Crystal	Symmetry	System	Theory	Remark	Result
Be4B (100) surface	P4/nmm	6.7 Å thick film	r2SCAN	-	DOS within ~0.2 eV of E_F 0.172 states/eV per atom
SrCaAg2 (110) surface	P4/mmm	10.6 Å thick film	LDA	-	DOS within ~0.2 eV of E_F 0.661 states/eV per atom
Ti4CoGe3	I4/mcm	-	r2SCAN	-	heat of formation -0.59 eV/atom
Mg5In2Ga	I4/mmm	-	SOGGA	-	computed E_gap 0.00 eV
CoPSe	P2_1/c	-	r2SCAN	-	computed E_gap 0.30 eV
InS	Pnnm	Hg substituting for In, 1 in 16	MACE-MPA-0+D3(BJ) (machine-learned potential)	doubtful: it relaxed to a cell whose proportions differ from the given one's by over 8%	ΔE_sub 0.94 eV
Ag2GeSbS4	Pmn2_1	arsenic incorporated on the sulfur sublattice (site 2 of 3), 1 in every 16 substituted	r2SCAN	-	cell length a 9.639 Å; b-axis length 6.318 Å; lattice constant c 6.072 Å; average bond length at the dopant site (4 nearest neighbors) 2.550 Å; atomic volume change ΔΩ/Ω_0 2.391 %
BaSb2P	C2/m	neutral antimony-on-phosphorus antisite, pure-element reservoirs, 32-atom supercell	vdW-DF2	doubtful: it includes the strain energy of another functional's geometry	E_form 0.53 eV